Computed values

chlorine trifluoride oxide in P2₁2₁2₁ | r2SCAN+rVV10 | magnetic moment per atom: 0.00 μB per atom
LiLaSi in I41md | r2SCAN | B_0: 53 GPa